DFT results

surface reaction Al(acac)(ads) → Al(ads) + acac(ads) on Mo(110), acac: acetylacetonate; rev-vdW-DF2 (remark: this method missed its lab check; DFT didn't follow the whole path); activation barrier from the adsorbed reactant 0.69 eV